DFT results

| crystal | system | method | remark | A_iso(¹³⁹La) [MHz] | b(¹³⁹La) (A∥ = a_iso + 2b) [MHz] |
|---|---|---|---|---|---|
| hexagonal lanthanum oxide | N_O-N_O associate, charge +2, spin 1, on the O site with 6 La at a mean 2.73 Å and the O site with 4 La at a mean 2.39 Å, about Cs symmetry, nucleus: La with 6 O at 2.31 to 2.86 Å and 1 N at 2.70 Å, 2.7 Å from the atom with the most spin, mean of 2 alike | DD-PBE0 on HSE06 geometries | the isotropic part lacks core polarization | 33.9 | 7.16 |